First-principles data

Formula & Space group & Method & Result \\
\hline
Ta-Pd compound TaPd$_{5}$ & P2/m & r²SCAN & ρ 12.96 g/cm^3; average nearest-neighbor distance 2.725 angstrom; mean Ta–neighbor distance (12 nearest neighbors) 2.755 angstrom \\
Hf-Ni compound Hf$_{2}$Ni$_{3}$ & Cmce & r²SCAN & ρ 11.95 g/cm^3; average nearest-neighbor distance 2.436 angstrom; cell parameter a 4.930 angstrom; lattice constant b 8.474 angstrom; lattice constant c 7.092 angstrom; mean Hf–neighbor distance (15 nearest neighbors) 2.951 angstrom \\
SnInCuTeSe$_{3}$ & P1 & HSE06 & ρ 5.490 g/cm^3; average nearest-neighbor distance 2.527 angstrom; cell parameter a 5.843 angstrom; lattice constant b 5.816 angstrom; lattice constant c 7.074 angstrom; mean Te–neighbor distance (3 nearest neighbors) 2.719 angstrom \\
NbTa$_{2}$Se$_{12}$I & P$\bar{4}$2$_{1}$c & PBEsol & ρ 6.051 g/cm^3; average nearest-neighbor distance 2.485 angstrom; cell parameter a 9.386 angstrom; lattice constant c 19.06 angstrom; mean Nb–neighbor distance (8 nearest neighbors) 2.653 angstrom; mean Ta–neighbor distance (8 nearest neighbors) 2.646 angstrom \\
Sc-Co-Ni-In compound Sc$_{6}$CoNiIn$_{4}$ & I4/mmm & PBEsol & ρ 6.032 g/cm^3; average nearest-neighbor distance 2.889 angstrom; cell parameter a 4.489 angstrom; lattice constant c 23.13 angstrom; mean Co–neighbor distance (8 nearest neighbors) 2.694 angstrom; mean Ni–neighbor distance (8 nearest neighbors) 2.694 angstrom \\
Ti-Au-Cu compound TiAuCu$_{2}$ & Fm$\bar{3}$m & r²SCAN & ρ 11.09 g/cm^3; average nearest-neighbor distance 2.625 angstrom; cell parameter a 6.063 angstrom; mean Ti–neighbor distance (12 nearest neighbors) 2.761 angstrom \\
GaZn$_{2}$AgS$_{2}$Se$_{2}$ & Cm & PBEsol & ρ 5.058 g/cm^3; average nearest-neighbor distance 2.350 angstrom; cell parameter a 14.43 angstrom; lattice constant b 3.918 angstrom; lattice constant c 6.890 angstrom; cell angle beta (conventional cell) 116.6 degrees \\
MgCd3Zn2Te6 & Cm & HSE06 & ρ 5.294 g/cm^3; average nearest-neighbor distance 2.732 angstrom; cell parameter a 16.80 angstrom; lattice constant b 4.516 angstrom; lattice constant c 10.80 angstrom; cell angle beta (conventional cell) 105.7 degrees \\
barium indium bismuth antimonide Ba$_{3}$In$_{2}$Bi$_{3}$Sb & Cm & r²SCAN & ρ 6.643 g/cm^3; average nearest-neighbor distance 3.196 angstrom; cell parameter a 17.89 angstrom; lattice constant b 4.888 angstrom; lattice constant c 8.383 angstrom; cell angle beta (conventional cell) 108.5 degrees \\
WRb$_{2}$ClI$_{5}$ & I4mm & r²SCAN & ρ 4.777 g/cm^3; average nearest-neighbor distance 2.922 angstrom; cell parameter a 8.229 angstrom; lattice constant c 10.52 angstrom; average nearest-neighbor distance for iodine atoms 2.756 angstrom \\
Pd$_{2}$Ti$_{4}$Si$_{3}$Ge & Amm2 & r²SCAN & ρ 6.229 g/cm^3; average nearest-neighbor distance 2.456 angstrom; cell parameter a 3.780 angstrom; lattice constant b 8.909 angstrom; lattice constant c 8.885 angstrom; mean Si–neighbor distance (9 nearest neighbors) 2.568 angstrom \\
W$_{2}$TaHfSi$_{4}$C$_{8}$ & Cm & PBEsol & ρ 8.117 g/cm^3; average nearest-neighbor distance 1.941 angstrom; cell parameter a 22.70 angstrom; lattice constant b 3.165 angstrom; lattice constant c 5.480 angstrom; cell angle beta (conventional cell) 103.6 degrees \\
Li$_{3}$PTe$_{4}$ & Pmn2$_{1}$ & PBEsol & ρ 4.101 g/cm^3; average nearest-neighbor distance 2.555 angstrom; cell parameter a 8.799 angstrom; lattice constant b 7.228 angstrom; lattice constant c 7.159 angstrom; average nearest-neighbor distance for tellurium atoms 2.470 angstrom \\
V-Fe-Ni-Pt compound VFe$_{2}$NiPt$_{2}$ & I4mm & PBEsol & ρ 13.31 g/cm^3; average nearest-neighbor distance 2.594 angstrom; cell parameter a 3.706 angstrom; lattice constant c 22.22 angstrom; mean Pt–neighbor distance (12 nearest neighbors) 2.629 angstrom; mean Ni–neighbor distance (12 nearest neighbors) 2.602 angstrom \\
Hf-Sc-Au compound HfSc$_{5}$Au$_{8}$ & Cmmm & r²SCAN & ρ 12.13 g/cm^3; average nearest-neighbor distance 2.816 angstrom; cell parameter a 5.060 angstrom; lattice constant b 21.16 angstrom; lattice constant c 5.060 angstrom; mean Sc–neighbor distance (5 nearest neighbors) 2.823 angstrom \\
Pt-Co-Ni compound Pt$_{12}$CoNi$_{2}$ & I4/m & r²SCAN & ρ 19.06 g/cm^3; average nearest-neighbor distance 2.710 angstrom; cell parameter a 6.128 angstrom; lattice constant c 11.68 angstrom; mean Ni–neighbor distance (12 nearest neighbors) 2.737 angstrom; mean Co–neighbor distance (12 nearest neighbors) 2.737 angstrom \\